Computed values

1. indium gallium phosphide (In₂GaP₃) (P3m1): PBEsol lattice constant a 4.051 Å, lattice constant c 9.953 Å, density 4.605 g/cm³, mean distance to the nearest neighbour 2.446 Å, shortest distance between two atoms 2.352 Å
2. tantalum tungsten sulfide (TaWS₄) (P6̄m2), neutral W vacancy (V_W), 24-atom cell, from the pure elements: r2SCAN (remark: doubtful: it includes the strain energy of another functional's geometry) formation energy 6.4 eV